Calculated properties

P at the S position (P_S) in α-SnS (+2.4% biaxial strain in the (100) plane, 1/16 doping) was studied in LDA (remark: doubtful: it includes the strain energy of another functional's geometry), where its substitution energy equals 1.72 eV.
a SnSi2(110) slab in I4/mmm (thickness t = 4.7 Å) was studied in PBEsol, where its work function equals 4.27 eV.
Within PBE+D3(BJ), a sheet of In2SeS in P-3m1 (4 monolayers) is found to have an electron affinity of 4.69 eV.
A sheet of BiSbSeTe2 in P2/m (1 monolayer) was studied in r2SCAN+D3(BJ) (remark: doubtful: the k-mesh, or the interpolation on it, may be too coarse), where its cleavage energy equals 0.30 J/m².
Within PBEsol, Ti2SiGe in Pmmm is found to have a lattice constant a of 3.628 Å, a lattice constant b of 3.768 Å and a lattice constant c of 4.345 Å.
Within PBE, a neutral Ca vacancy (V_Ca) in AgCa in Cmcm (24-atom supercell, Ag-rich conditions) (remark: doubtful: it includes the strain energy of another functional's geometry) is found to have a formation energy of 1.16 eV.
GaAlAsSb in Cm was studied in PET-OMat-S (machine-learned potential), where its formation energy equals -0.26 eV per atom.
Within optB88-vdW, a sheet of W2Se3S in Cm (2 monolayers) (remark: doubtful) is found to have an ionization potential of 4.85 eV.
Within HSE06@PBE, a GaInP2(100) slab in Pmn21 (thickness t = 10.0 Å) is found to have a calculated band gap of 1.68 eV. In experiments on GaInP2 (phase not stated), the band gap is 1.83 eV (p-type layer in tandem cell).
Within HSEsol, a neutral S vacancy in a sheet of WS2 (under +1.2% of biaxial strain in its plane, 36-atom cell) is found to have a calculated widest gap near the Fermi level of 1.842 eV and a calculated gap between filled and empty levels of 1.842 eV.
Within r2SCAN, Li4Bi2NbSbO12 in Imm2 is found to have a calculated band gap of 0.93 eV.
Within LDA, B20 NiSi in P213 (remark: doubtful: it includes the strain energy of another functional's geometry) is found to have a formation energy of -0.49 eV per atom. Experiment gives NiSi (Pnma) a formation enthalpy of -85.3 kJ/mol (298 K).
Within PBEsol+D3(BJ), LaAgF4 in R-3m is found to have a formation energy of -3.09 eV per atom.
Within PBEsol, a SnGeSeTe(11-20) slab in R3m (thickness t = 4.2 Å) is found to have a mean distance to the nearest neighbour of 2.657 Å, a distance between the film's outermost nuclei of 2.116 Å and a shortest distance between two atoms of 2.551 Å.
Within PBE, a (001) film of GeO2 (~7 Å thick, outermost Ge replaced by Ti) is found to have an ionization potential of 5.44 eV.
Within LDA, Pb substituting for Sb (site 3 of 4) in a sheet of SnGeSb4Te8 (12.5% Pb) (remark: doubtful) is found to have a work function of 4.84 eV.
a t-ZrO2(100) slab (thickness t = 9.0 Å) was studied in revPBE, where its calculated smallest direct gap equals 2.970 eV. Experimentally, ZrO2 (tetragonal, P42/nmc) has a smallest direct gap of 5.87 eV (film, nanostructure, 5 nm layers in Al2O3 nanolaminate, Al2O3 absorption subtracted, optical transmission and reflection).
Within PBEsol, the (100) surface of PbRuO4 in P-421m (9.5 Å film) is found to have a mean distance to the nearest neighbour of 1.917 Å, a distance between the film's outermost nuclei of 9.503 Å and a shortest distance between two atoms of 1.741 Å.
Within SevenNet-l3i5 (machine-learned potential), the (001) surface of stishovite (SiO2) in P42/mnm (5.4 Å film) is found to have a surface energy of 0.71 J/m². Experimentally, SiO2 (amorphous) has a mean surface energy of 0.259 J/m² (296 K, heat of solution).
Within LDA, cubic SnRb2I6 (remark: doubtful) is found to have a shear modulus (Hill average) of 4.69 GPa, a Young's modulus (Hill average) of 12.89 GPa, an elastic constant C11 of 18.77 GPa, an elastic constant C12 of 16.31 GPa, an elastic constant C44 of 10.45 GPa and a Poisson's ratio (Hill average) of 0.375.
Within r2SCAN, a TiZrO4(100) slab in Pmn21 (thickness t = 7.8 Å) is found to have an electron affinity of 3.33 eV.
The (010) surface of Ru2PAs in Pmc21 (19.4 Å film) was studied in PBE, where its density of states within about 0.2 eV of the Fermi level equals 0.546 states/eV per atom.
A sheet of Cd2PCl in P3m1 (1 layer) was studied in r2SCAN+D3(BJ) (remark: doubtful: it includes the strain energy of another functional's geometry), where its formation energy equals -0.38 eV per atom.
a Cu5Pt(100) slab in C2/m (thickness t = 20.9 Å) was studied in PBEsol, where its surface energy equals 1.85 J/m².
Within PBEsol, Ga2Al3Sb5 in C2 is found to have a volume of 29.0 Å³ per atom.
InAlN2 in R3m was studied in PBE, where its volume equals 13.3 Å³ per atom.
a Ga2In3PAs4(100) slab in Imm2 (thickness t = 8.4 Å) was studied in LDA (remark: doubtful: it includes the strain energy of another functional's geometry), where its surface energy equals 0.67 J/m².
Within PBEsol+U, a Cu2O(111) slab in Pn-3m (thickness t = 4.9 Å) (remark: doubtful: it includes the strain energy of another functional's geometry) is found to have a surface energy of 0.91 J/m².
Within LDA, a neutral C interstitial defect (C_i) in Al4CuRu in P4/mmm (24 atoms/cell) is found to have a density of states within about 0.4 eV of the Fermi level of 0.341 states/eV per atom.
The (100) surface of Zn3S2Se in Imm2 (5.7 Å film) was studied in LDA, where its mean distance to the nearest neighbour equals 2.261 Å, its distance between the film's outermost nuclei equals 4.226 Å and its shortest distance between two atoms equals 2.219 Å.
A neutral O interstitial defect (O_i) in Ni2Pd in P-3m1 (27 atoms/cell) was studied in r2SCAN+rVV10, where its density of states within about 0.4 eV of the Fermi level equals 0.943 states/eV per atom, its spin polarisation near the Fermi level equals -64.45 %, its net spin moment of the cell equals 17.86 μB and its largest spin moment on one atom equals 0.954 μB.
The (001) surface of rock-salt PbSe in Fm-3m (18.3 Å film) was studied in PW91 (remark: doubtful: it includes the strain energy of another functional's geometry), where its surface energy equals 0.17 J/m².